First-principles data

- zinc-blende GaSb (F-43m), B on Ga's site, neutral: PBEsol (partly with r²SCAN force constants) + T-matrix and Boltzmann transport (remark: the same calculation in r2SCAN missed its lab check; the host's gap nearly or wholly closes in this functional) lattice contribution to the thermal conductivity at 300 K with 1 × 10¹⁷ defects per cm³ 29.9 W/(m K), phononic thermal conductivity at 300 K with 1 × 10¹⁸ defects per cubic centimeter 29.8 W/(m K), phonon thermal conductivity at 300 K and a defect density of 1 × 10¹⁹ cm⁻³ 28.3 W/(m K), 300 K lattice thermal conductivity at a defect density of 1E20 cm-3 20.9 W/(m K), k_L (300 K, defect conc. 1e21 cm⁻³) 9.96 W/(m K)
- reaction NH2* + O* → NH* + OH* on Al-terminated Al3Ta(110): rev-vdW-DF2 (remark: this method missed its lab check) barrier height from the separately adsorbed reactants 1.05 eV
- a free-standing (001) film of 12 cation layers cut from rutile (P42/mnm) TiO2, bare: one-shot HSE06 on r²SCAN+rVV10 orbitals and geometries (remark: not checked against measurements; one-shot gaps come out too wide in this compound; the k-mesh can miss a band edge) electron affinity from the bulk CBM, averaged over both surfaces 2.83 eV
- polar dissociation of an isolated PHBr molecule to PBr⁺ and H⁻ by electron impact: B2GP-PLYP-D3(BJ)//ωB97X-D3(BJ) (remark: not checked against measurements) thermodynamic threshold (T = 0 K) 11.39 eV
- cubic Ni3Si (Pm-3m, no. 221), interstitial O (O_i): r²SCAN + defect scattering theory (remark: not checked against measurements) dilute-limit defect resistivity per at.% 47.6 μΩ cm per at.%
- polar dissociation of an isolated CoO(OH) molecule to CoO⁺ and OH⁻ by electron impact: PBE0-D3(BJ)//ωB97X-D3(BJ) (remark: not checked against measurements) thermodynamic threshold (T = 0 K) 10.93 eV
- organosilicate glass (SiCOH) with two methyl groups to three Si (modelled as Si27C18O45H54), one He atom, at one cell's bottleneck, in a ring of 13 Si and 13 O atoms, centred 1.48 Å from the nearest atom of the undisturbed glass, closest contact He to H 2.21 Å: transition-state theory on r²SCAN+rVV10 (remark: not checked against measurements; the glass is a bond-switching model; uncertain by an order of magnitude or more; a real film may be far more permeable) log10 of that cell's dilute-gas permeability in mol/(m s Pa) at 25 °C -15.4, log10 of that cell's dilute-gas permeability in mol/(m s Pa) at 200 °C -14.3, log10 of that cell's dilute-gas permeability in mol/(m s Pa) at 400 °C -13.7
- gas-phase dissociative ionization e⁻ + Zr(NMe2)(OH)3 → Zr(NMe2)(OH)2⁺ + OH + 2 e⁻: ωB97M-V//ωB97X-D3(BJ) (remark: not checked against measurements) thermodynamic threshold (T = 0 K) 11.20 eV
- a-HfO2 with a surface OH coverage of 6.7 per nm², tetrakis(dimethylamido)hafnium adsorbed on a full inhibitor layer of bis(dimethylamino)dimethylsilane (bound by SiMe2(NMe2)2 + H* → SiC4H12N* + C2H7N; 1.7 per nm²), 1.19 nm² supercell: transition-state theory on ωB97M-V//r²SCAN+rVV10 (remark: not checked against measurements; one patch of a glass that a learned potential made; with estimated vibrations) Arrhenius parameter E_a of molecular desorption at 250 °C 0.93 eV, log10[k_des,mol (s⁻¹)] at 150 °C 8.0, log10[k_des,mol (s⁻¹)] at 250 °C 10.1, log10[k_des,mol (s⁻¹)] at 350 °C 11.6
- amorphous CaMgSi2O6, reaction Mg-O + H2O → Mg-OH + H-O of one molecule with one Mg-O bond, at one 2.02 Å bond picked for a low transition state and for a low product, with the attacked Mg bonded to 5 O, and the leaving O to 1 Si, 1 Mg and 1 Ca at angles of 88° and 118° to the bond: r²SCAN+rVV10 (remark: this method missed its lab check on reaction energies; a learned potential made the glass; other bonds change too; the search is unsure in glasses with a metal; the attacked bond doesn't fully break; includes a lasting rearrangement of the glass) G(products) − G(reactants) at 25 °C with each gas at 1 bar -0.66 eV, G(products) − G(reactants) at 400 °C with each gas at 1 bar -0.02 eV, G(products) − G(reactants) at 900 °C with each gas at 1 bar 0.80 eV
- wurtzite Al0.75Sc0.25N with 4.17% La on the cation sublattice, stress-free, Al34Sc12La2N48 SQS supercell, one configuration: r²SCAN+rVV10 ε_⊥^S (static, E ⊥ c) 9.96, static dielectric constant along c at fixed strain 12.96
- amorphous InGaZnO_x (In/Ga/Zn molar ratio 3/1/2), O atom (neighbours Zn at 1.97 Å (which has 4 O), In at 2.10 Å (6 O), In at 2.16 Å (5 O), In at 2.31 Å (5 O)), non-defective cell, melt-quench realization 1: r²SCAN (remark: not checked against measurements; a learned potential made the glass) initial-state oxygen 1s core-electron binding energy minus its mean value in the film without defects -0.19 eV